Computed values

At the SevenNet-0 (machine-learned potential) level, monoclinic Ca2La2Ag2SeS5 (space group Cm, #8) shows a lowest zone-centre optic mode frequency (negative when imaginary) of 32.78 cm⁻¹.